At the HSE06@PBE level, YIn2Ga9N12 (space group P1) (+3% biaxial strain in the (010) plane) shows a calculated band gap of 1.90 eV.
At the PET-OMat-S (machine-learned potential) level, B20 RuGe shows a mean atomic volume of 14.6 Å^3/atom.